With r²SCAN, we obtain for tantalum diantimonide in I4/mcm an average net Bader charge per Ta atom of 0.82 e and an average net Bader charge per Sb atom of -0.41 e.